DFT results

formula & space group & functional & result \\
\hline
Zr2TiGa2 & Immm & r2SCAN meta-GGA & DOS(EF) 0.62 per eV per atom \\
Ba2Cu2CrF12 & P-1 & r²SCAN+U & F 2p PDOS per atom integrated over occupied states 5.7; band center ε_2p − E_VBM of occupied F states -2.99 eV \\
GdPd2Ge2 & I4/mmm & r2SCAN meta-GGA & shortest Ge–Ge distance 2.43 angstrom; minimum palladium–germanium bond distance d_min 2.50 angstrom; minimum gadolinium–germanium bond distance d_min 3.25 angstrom \\
KBa3US6 & R-3c & r²SCAN+rVV10 shifted to the HSE06 gap & refractive index at 589 nm (E ⊥ c) 2.33; real part of the refractive index for E ∥ c at 589 nm 2.28 \\
CaZnInBr5 & C2/c & r²SCAN+rVV10 & Zn 3d PDOS per atom integrated over occupied states 10; band center ε_3d − E_VBM of occupied Zn states -6.27 eV; In 5s PDOS per atom integrated over occupied states 2.0; band center ε_5s − E_VBM of occupied In states -2.03 eV; In 5p PDOS per atom integrated over occupied states 0.8; Br 4p PDOS per atom integrated over occupied states 5.6 \\
C17H15IO2S & P-1 & r2SCAN meta-GGA & r2SCAN band gap before spin-orbit correction 2.85 eV \\
MnFeGe & P-62m & r2SCAN meta-GGA & Js 1.55 T; P(EF) -67 % \\
MgAg6Ga8 & R-3 & r2SCAN meta-GGA & theoretical VBM–CBM gap 0.00 eV \\
FeRuAl2 & P4/mmm & r2SCAN meta-GGA & mean Fe Bader volume 16.4 Å^3; mean Ru Bader volume 23.4 Å^3; mean Al Bader volume 5.8 Å^3 \\
NH4NiWSe4 & P1 & r²SCAN+rVV10 shifted to the HSE06 gap & n (λ = 589 nm, E at 48° to c) 2.15; principal refractive index at 589 nm (43° from b) 2.39; refractive index for 589 nm light polarised at an angle of 9° to the a-axis 3.13 \\
LaPd3S4 & Pm-3n & r2SCAN meta-GGA & real dielectric function ε1(633 nm) 7.5; imaginary relative permittivity (2nk) at 633 nm 13 \\
TiSi2O6 & C2/c & HSE06 hybrid DFT & theoretical smallest direct band-gap energy Eg,dir 5.25 eV; theoretical E_gap with SO coupling 5.22 eV \\